Computed values

* Ti2GaSi3 (C2): DFT (r2SCAN) theoretical density 4.75 g/cm3, signed distance to the hull of all other phases (positive above) 105 meV per atom, cohesive energy 4.81 eV atom⁻¹, electronic density of states at the Fermi level N(E_F) 0.47 per eV per atom
* K₄Hf₅O₁₂ (No. 164): DFT (r2SCAN) theoretical density 6.85 g/cm3, signed distance to the hull of all other phases (positive above) -21 meV per atom, cohesive energy 6.54 eV atom⁻¹
* DySF (No. 129): r2SCAN+rVV10 theoretical density 7.45 g/cm3, signed distance to the hull of all other phases (positive above) -38 meV per atom [experiment: density = 7.31 g/cm³ (tetragonal PbFCl type, X-ray density)]
* HfMn (No. 227): DFT (r2SCAN) theoretical density 11.03 g/cm3, signed distance to the hull of all other phases (positive above) 13 meV per atom, cohesive energy 4.93 eV atom⁻¹, electronic density of states at the Fermi level N(E_F) 0.72 per eV per atom
* ordered Ba₀.₅Sr₀.₅Ga₂ (No. 191): DFT (r2SCAN) theoretical density 5.12 g/cm3, signed distance to the hull of all other phases (positive above) 2 meV per atom, cohesive energy 3.12 eV atom⁻¹, electronic density of states at the Fermi level N(E_F) 0.50 per eV per atom
* chalcopyrite AgAlTe₂: r2SCAN+rVV10 theoretical density 5.36 g/cm3, signed distance to the hull of all other phases (positive above) -32 meV per atom, cohesive energy 3.38 eV atom⁻¹
* Ca4Se3S (R3m): r2SCAN+rVV10 theoretical density 2.64 g/cm3, signed distance to the hull of all other phases (positive above) 355 meV per atom, cohesive energy 4.52 eV atom⁻¹
* CuAu-I ordered In₀.₅Ga₀.₅As: r2SCAN+rVV10 theoretical density 5.50 g/cm3, signed distance to the hull of all other phases (positive above) 23 meV per atom, cohesive energy 3.33 eV atom⁻¹